DFT-HSE06 run on Sc2InN3 [Immm, no. 71], biaxial ε_∥ = -1.2%, (001) plane finished: calculated bandgap energy = 2.2 eV
HSE06@PBE run on GaInO3 [R3c, no. 161] finished: calculated bandgap energy = 3.0 eV [expt.: GaInO3 (β-Ga2O3 type, C2/m): band gap 3.3 eV (approximate)]
HSE06@PBE run on zirconium tetrachloride (ZrCl4) [P2/c, no. 13], +1.5% [010]/[001] shear strain finished: calculated bandgap energy = 5.2 eV
DFT-r2SCAN run on TaTiNb2Cu4 [P4mm, no. 99] finished: calculated bandgap energy = 0.0 eV